DFT results

crystal & space group & case & method & remark & result \\
\hline
MgSr2Sb2 & #36 & substitutional Te impurity at the Sb site, Wyckoff position 4a (0, 0.44, 0.79) & r2SCAN+rVV10 with HSE06 band edges & - & transition level above valence band (+1/0) 1.34 eV; transition level below conduction band (+1/0) 0.02 eV \\
hexagonal La2O3 & #164 & substitutional F impurity at the O site & DFT-HSE06 & shallow levels aren't counted & highest stable charge 1 e; lowest stable charge -1 e \\
La2C2Cl & #15 & (100) slab, Cl-terminated, with La beneath & DFT-r2SCAN & - & work function 5.12 eV \\
Ba6SrZrB6O18 & #148 & substitutional Ni impurity at the Zr site, defect formation energy minimized over growth conditions & r2SCAN with HSE06 band edges & further charges may be stable & formation energy with Fermi level in mid gap -1.28 eV \\